Calculated properties

revM11 predicts that Mg5ZnO6 in P-3m1 has a calculated smallest direct gap of 11.49 eV. HSE06+D3(BJ) predicts that trigonal Hf2ZrSnSe8 in P3m1 (applied [11-20]–[0001] shear of +3.6%) has a calculated smallest direct gap of 1.702 eV.